{"formula": "RhCl(CO)₂* dissociation into RhCl(CO)* and CO* on Rh(211) with 7.5 preadsorbed CH₃ per nm²", "case": "surface cell area 1.07 nm²", "xc": "r²SCAN+rVV10//rev-vdW-DF2", "remark": "the same calculation in rev-vdW-DF2 missed its lab check on clean surfaces' barriers; the layer rearranges into a higher form than its reference, and a lower one may exist; the slab's lower magnetic state isn't used", "transition-state energy relative to the adsorbed reactant [eV]": 0.48, "TS energy vs. gas-phase reactant [eV]": -2.12, "E_TS(covered) − E_TS(clean), both relative to the gas phase [eV]": 2.76}
{"formula": "elementary step AlH(CH₃)Cl* → Al(CH₃)Cl* + H* on the Al/Cu-terminated θ-CuAl₂(101) surface", "xc": "rev-vdW-DF2", "remark": "this method missed its lab check", "transition-state energy relative to the adsorbed reactant [eV]": 0.22, "TS energy vs. gas-phase reactant [eV]": -1.25}
{"formula": "reaction Ru(chd)(CO)3* → Ru(CO)3* + chd* on Ru(0001) precovered with 3.8 CO per nm²", "case": "1.59 nm² cell, chd: 1,3-cyclohexadiene", "xc": "optB88-vdW//rev-vdW-DF2", "remark": "the same calculation in rev-vdW-DF2 missed its lab check on clean surfaces' barriers; only an estimate, as no saddle converged", "transition-state energy relative to the adsorbed reactant [eV]": 1.63, "TS energy vs. gas-phase reactant [eV]": -1.91}
{"formula": "CH₃CH₂CH₂N(CH₃)CH₃(ads) → CH₃CHCH₂N(CH₃)CH₃(ads) + H(ads) on Al-terminated Ni₂Al₃(101̄1)", "xc": "optB88-vdW//rev-vdW-DF2", "remark": "the same calculation in rev-vdW-DF2 missed its lab check", "transition-state energy relative to the adsorbed reactant [eV]": 1.01, "TS energy vs. gas-phase reactant [eV]": -0.20}